MgTi4O8 (F-43m) | DFT-r2SCAN | V/N: 12 Å3/atom
O1 Si1 Sr3 (Pnma) | r²SCAN+rVV10 | heat of formation: -1.5 eV atom⁻¹
Ca5 Ni3(2 0 -1) surface (C2/m), spin polarization neglected | DFT-r2SCAN | WF: 2.5 eV
Nb1 Si1 Ti2 (P42/n) | DFT-r2SCAN | G: 86 GPa | Young's modulus: 218 GPa
B2 Li2 S5(1 1 2) surface (Cmcm) | DFT-r2SCAN | surface energy σ: 0.2 J/m2
Ti2AsTe2 (R-3m) | PBEsol+DMFT at 600 K with a fixed double counting, paramagnetic | Eg (DMFT, paramagnetic): 0.0 eV | m*/m_band (DMFT): 1.18 | DMFT-calculated electronic heat capacity coefficient per f.u.: 7.1 mJ/(mol K²) | instantaneous local moment from dynamical mean-field theory: 1.594 μ_B | local magnetic moment at long times in dynamical mean-field theory: 0.12 μ_B
C13H9N5Cl2 (P-1) | G0W0 with the Bethe-Salpeter equation (from r²SCAN) | lowest direct excitonic transition energy from G₀W₀ and the Bethe–Salpeter equation: 4.31 eV | calculated Eb of the optical-gap exciton: 1.31 eV | Eb (lowest singlet exciton, G0W0 QP levels): 1.31 eV
Cu6 Si1 Zn1(1 1 0) surface (Fm-3m) | DFT-r2SCAN | surface energy σ: 1.6 J/m2
P1 Sb1 Ti2 (P63/mmc) | DFT-r2SCAN | V/N: 18 Å3/atom
CsLu4F13 (Cm) | r²SCAN0 | calculated energy band gap: 9.7 eV
half-Heusler LiMgSb | DFT-HSE06 | calculated lowest direct bandgap: 2.18 eV | calculated electronic band gap Eg with SOC included: 1.26 eV
perovskite KZnF3 (Pm-3m) | DFT-r2SCAN | net spin moment: 0.0 μB per atom
ZrFeAl (Amm2) | DFT-r2SCAN | G: 79 GPa | Young's modulus: 195 GPa
NaAgCdS2 (P3m1), (10-11) surface | r²SCAN+rVV10 (remark: may be polar) | surface energy σ: 0.5 J/m2
B6 Mn23 (Fm-3m) | DFT-r2SCAN | heat of formation: -0.2 eV atom⁻¹
Ir2 Sc3 (I4/mcm) | DFT-r2SCAN | V/N: 19 Å3/atom
Ge2 Os1 (C2/m) | DFT-r2SCAN | V/N: 16 Å3/atom
Cu2InSe2S (Cmc21) | DFT-r2SCAN | V/N: 22 Å3/atom
Al1 Sb1 Ta6(2 1 0) surface (Pm-3) | DFT-r2SCAN | surface energy σ: 2.3 J/m2
H1 I3 (P-1) | DFT-HSE06 | calculated lowest direct bandgap: 1.74 eV
F4 Hg1 Mg1 (C2/c) | r²SCAN+rVV10 | mass density: 6.63 g/cm3 | formation energy ΔEcp relative to the most competing phases: 49 meV atom⁻¹ | E_coh: 3.74 eV atom⁻¹
cubic perovskite CsSrCl3(1 0 0) surface | r²SCAN+rVV10 | surface energy σ: 0.3 J/m2
B1 Ca1 N2 Na1 (I-4m2) | DFT-r2SCAN | mass density: 1.92 g/cm3 | formation energy ΔEcp relative to the most competing phases: 64 meV atom⁻¹ | E_coh: 4.81 eV atom⁻¹
B1 Sn3 Zr5(0001) surface (P63/mcm) | r²SCAN+rVV10 | surface energy σ: 1.9 J/m2
CaLaFeWO6 (Pc) | r²SCAN+U | G: 57 GPa | Young's modulus: 151 GPa
Nb5 Si3 (P63/mcm) | DFT-r2SCAN | heat of formation: -0.6 eV atom⁻¹; vs experiment: Nb5 Si3 (I4/mcm): formation enthalpy = -116 kcal/mol, or -0.6288 eV/atom (298 K)
B4 Co4 Sr1(1 3 0) surface (P42/n) | DFT-r2SCAN | surface energy σ: 1.7 J/m2
Zr4Ir (P-421c) | DFT-r2SCAN | gravimetric H2 uptake in the first step: 0.36 %
Ce1 N2 Th1 (R-3m) | DFT-r2SCAN (remark: the magnetic order is undecided) | largest atomic magnetic moment: 0.71 μ_B | magnetic polarization J: 0.00 T | absolute spin polarisation at the Fermi level: 0.00 % | E(lowest non-FM order) − E(FM): -4 meV per magnetic atom
pyrochlore Lu2Sn2O7(2 1 1) surface | DFT-r2SCAN (remark: may be polar) | surface energy σ: 1.9 J/m2
B2 Co2 Hf1 (I4/mmm), compare: mixture | DFT (LDA) | V0 (LDA): 9.65 Å3/atom | energy of formation ΔEf (DFT-LDA): -0.785 eV atom⁻¹
Ba1 Ca1 Mo1 O6 Sr1 (F-43m) | DFT-r2SCAN | mass density: 5.27 g/cm3 | formation energy ΔEcp relative to the most competing phases: 37 meV atom⁻¹ | E_coh: 5.75 eV atom⁻¹